Computed values

Crystal; Space group; Functional; Remark; E_surf [J/m^2]
Cu3Pd4(10-1); C2/m; r²SCAN; perhaps lowered by a distortion; 1.60